Simulation summary

ScIr2Al in Fm-3m; r2SCAN; mean Bader charge (Sc): 1.61 e; mean Bader charge (Ir): -1.85 e; mean Bader charge (Al): 2.09 e
TaWIr2 in P4/mmm; r2SCAN; mean Bader charge (Ta): 1.45 e; mean Bader charge (W): 0.71 e; mean Bader charge (Ir): -1.08 e
BaCuZnSn2 in I-4m2; r2SCAN; mean Bader charge (Ba): 1.24 e; mean Bader charge (Cu): -0.26 e; mean Bader charge (Zn): -0.02 e; mean Bader charge (Sn): -0.48 e
V2CrZn in P4/mmm; r2SCAN; mean Bader charge (V): 0.59 e; mean Bader charge (Cr): -0.43 e; mean Bader charge (Zn): -0.76 e
RbTl4Br5 in Immm; r²SCAN+rVV10; mean Bader charge (Rb): 0.83 e; mean Bader charge (Tl): 0.67 e; mean Bader charge (Br): -0.70 e
BaFeCd2H8 in P-3m1; r2SCAN; mean Bader charge (Ba): 1.48 e; mean Bader charge (Fe): 0.37 e; mean Bader charge (Cd): 0.85 e; mean Bader charge (H): -0.45 e
BaPd5P2 in Immm; r2SCAN; mean Bader charge (Ba): 1.32 e; mean Bader charge (Pd): -0.17 e; mean Bader charge (P): -0.23 e
Ba8Rh2F in C2/m; r²SCAN+rVV10; mean Bader charge (Ba): 0.59 e; mean Bader charge (Rh): -1.90 e; mean Bader charge (F): -0.92 e
orthorhombic CsPbBr3 in Pnma; r²SCAN+rVV10; mean Bader charge (Cs): 0.86 e; mean Bader charge (Pb): 1.20 e; mean Bader charge (Br): -0.69 e
La4FeSn in Immm; r2SCAN; mean Bader charge (La): 0.81 e; mean Bader charge (Fe): -1.33 e; mean Bader charge (Sn): -1.90 e
CsSH in I4/m; r²SCAN+rVV10; mean Bader charge (Cs): 0.81 e; mean Bader charge (H): -0.07 e; mean Bader charge (S): -0.74 e
Zr7Pt3 in P63mc; r2SCAN; mean Bader charge (Zr): 1.12 e; mean Bader charge (Pt): -2.61 e